Simulation summary

1. ScIn3N4 [Pm-3m], -4.5% biaxial strain in the (001) plane, other dimensions held: SCAN strain energy E_s 87.25 meV atom⁻¹, average in-plane stress (σ_xx + σ_yy)/2 (tensile > 0) -28.11 GPa
2. trigonal CdHgSTe [P3m1, No. 156], -2% (0001) biaxial strain: PET-OMat-S (machine-learned potential) strain energy E_s 5.687 meV atom⁻¹, average in-plane stress (σ_xx + σ_yy)/2 (tensile > 0) -1.473 GPa
3. Sb2Se2Te, two-dimensional crystal, biaxial in-plane strain ε = +1.5%: r2SCAN meta-GGA (remark: doubtful: it includes the strain energy of another functional's geometry) strain energy E_s -1.912 meV atom⁻¹
4. orthorhombic Ba2ZrTiO6 [Pmm2, No. 25], +2% (001) biaxial strain: DFT-LDA strain energy E_s 11.19 meV atom⁻¹, average in-plane stress (σ_xx + σ_yy)/2 (tensile > 0) 6.723 GPa
5. Ti7IrSi8 [Pm], +0.5% biaxial strain in the (001) plane: MACE-MPA-0 (machine-learned potential) strain energy E_s 0.481 meV atom⁻¹, average in-plane stress (σ_xx + σ_yy)/2 (tensile > 0) 1.063 GPa
6. high quartz (silica), (10-10) in-plane biaxial strain of +1.6%, no out-of-plane cell relaxation: MACE-MPA-0 (machine-learned potential) strain energy E_s 7.031 meV atom⁻¹, average in-plane stress (σ_xx + σ_yy)/2 (tensile > 0) 4.903 GPa
7. trigonal WMoN2 [P3m1, No. 156], -1.2% (0001) biaxial strain: PET-MAD-S 1.6 (machine-learned potential) strain energy E_s 1.980 meV atom⁻¹, average in-plane stress (σ_xx + σ_yy)/2 (tensile > 0) -2.220 GPa
8. orthorhombic AgAlSeS [I212121, No. 24], -3% (001) biaxial strain: DFT (PBE) strain energy E_s 7.932 meV atom⁻¹, average in-plane stress (σ_xx + σ_yy)/2 (tensile > 0) -1.841 GPa
9. rhombohedral LaCo3B4O12 [R32, No. 155], +2% (0001) biaxial strain: SevenNet-l3i5 (machine-learned potential) strain energy E_s 6.229 meV atom⁻¹, average in-plane stress (σ_xx + σ_yy)/2 (tensile > 0) 4.825 GPa
10. orthorhombic barium titanate (BaTiO3) [Amm2, No. 38], +2% axial strain in the [010] direction: AM05 strain energy E_s 2.973 meV atom⁻¹, uniaxial stress (tension positive) 3.535 GPa
11. Mo6PbS8 Chevrel phase, -1.2% (0001) biaxial strain: DFT (PBEsol) strain energy E_s 2.472 meV atom⁻¹, average in-plane stress (σ_xx + σ_yy)/2 (tensile > 0) -1.780 GPa
12. rhombohedral Au2In3Sb [R3m, No. 160], -2.25% (0001) biaxial strain: DFT (PBE) (remark: doubtful) strain energy E_s 4.679 meV atom⁻¹
13. PrRu3B2 [P6/mmm], -1% biaxial strain in the (0001) plane: SevenNet-0 (machine-learned potential) strain energy E_s 2.816 meV atom⁻¹, average in-plane stress (σ_xx + σ_yy)/2 (tensile > 0) -3.313 GPa
14. orthorhombic PdNi2 [Immm, No. 71], +2% (010) biaxial strain: MEAM (force field) strain energy E_s 5.470 meV atom⁻¹, average in-plane stress (σ_xx + σ_yy)/2 (tensile > 0) 3.448 GPa
15. orthorhombic GeSi2O6 [C222, No. 21], (001) in-plane biaxial strain of +1.6%, no out-of-plane cell relaxation: PET-MAD-S 1.6 (machine-learned potential) strain energy E_s 5.886 meV atom⁻¹, average in-plane stress (σ_xx + σ_yy)/2 (tensile > 0) 3.977 GPa
16. wurtzite copper(I) chloride, -1% (0001) biaxial strain: DFT (PBE) strain energy E_s 0.954 meV atom⁻¹, average in-plane stress (σ_xx + σ_yy)/2 (tensile > 0) -0.597 GPa
17. monoclinic FeCoB2 [P21/m, No. 11], +1.5% axial strain in the [001] direction: MACE-MPA-0 (machine-learned potential) strain energy E_s 1.268 meV atom⁻¹, uniaxial stress (tension positive) 3.442 GPa
18. SnGeSi2O8 [C2], +2% biaxial strain in the (010) plane: DFT (PBE) strain energy E_s 0.985 meV atom⁻¹, average in-plane stress (σ_xx + σ_yy)/2 (tensile > 0) 0.760 GPa
19. Mg2Zn2S2SeTe [P1], -3% biaxial strain in the (001) plane, other dimensions held: PET-OMat-S (machine-learned potential) strain energy E_s 16.87 meV atom⁻¹, average in-plane stress (σ_xx + σ_yy)/2 (tensile > 0) -3.815 GPa
20. rhombohedral Ru4GeSi3 [R3, No. 146], +1.2% (11-20) biaxial strain: PET-MAD-S 1.6+D3(BJ) (machine-learned potential) strain energy E_s 3.562 meV atom⁻¹, average in-plane stress (σ_xx + σ_yy)/2 (tensile > 0) 3.530 GPa
21. cubic MgZnAl4O8 [F-43m, No. 216], +1.2% (001) biaxial strain: DFT (PBE) strain energy E_s 2.063 meV atom⁻¹, average in-plane stress (σ_xx + σ_yy)/2 (tensile > 0) 2.936 GPa
22. rhombohedral Si5CGe4 [R3m, No. 160], +2% [0001] uniaxial strain, lateral dimensions fixed: MACE-MPA-0 (machine-learned potential) strain energy E_s 3.436 meV atom⁻¹, uniaxial stress (tension positive) 2.764 GPa
23. tetragonal BaRhAgAs2 [I-4m2, No. 119], -1.5% (001) biaxial strain: SevenNet-l3i5 (machine-learned potential) strain energy E_s 1.632 meV atom⁻¹, average in-plane stress (σ_xx + σ_yy)/2 (tensile > 0) -0.811 GPa
24. monoclinic Si2GeN4 [P21/m, No. 11], -2% axial strain in the [010] direction: DFT (PBEsol) strain energy E_s 6.416 meV atom⁻¹, uniaxial stress (tension positive) -9.381 GPa
25. monoclinic MgGa2S2Se2 [C2, No. 5], +2.25% (001) biaxial strain: DFT (PBEsol) (remark: doubtful) strain energy E_s 5.397 meV atom⁻¹
26. SnGeS2Se2, two-dimensional crystal, -1% uniaxial strain along the shortest lattice vector: MACE-MPA-0 (machine-learned potential) strain energy E_s 0.685 meV atom⁻¹, uniaxial stress (tension positive) -0.573 N/m
27. trigonal Al2NP [P3m1, No. 156], +1.2% (0001) biaxial strain: RPBE strain energy E_s 2.864 meV atom⁻¹, average in-plane stress (σ_xx + σ_yy)/2 (tensile > 0) 2.495 GPa
28. Pt3NiGe2Si2 [Pm], +3.6% uniaxial strain along [010], other dimensions held: DFT (PBE) (remark: doubtful) strain energy E_s 12.44 meV atom⁻¹
29. tetragonal PbTiO3 [P4mm], -0.8% uniaxial strain along [001]: revPBE strain energy E_s 0.178 meV atom⁻¹, uniaxial stress (tension positive) -0.271 GPa
30. cubic silicon nitride, (001) in-plane biaxial strain of +2.4%, no out-of-plane cell relaxation: DFT (PBEsol) strain energy E_s 20.06 meV atom⁻¹, average in-plane stress (σ_xx + σ_yy)/2 (tensile > 0) 15.54 GPa
31. Ti3TaNb4Ru8 [P4mm], +0.5% biaxial strain in the (100) plane: r2SCAN meta-GGA (remark: doubtful) strain energy E_s 0.779 meV atom⁻¹
32. tetragonal Co2NiSi6 [I4/mmm, No. 139], (001) in-plane biaxial strain of +2%, no out-of-plane cell relaxation: GFN1-xTB (tight binding) strain energy E_s 10.24 meV atom⁻¹, average in-plane stress (σ_xx + σ_yy)/2 (tensile > 0) 5.260 GPa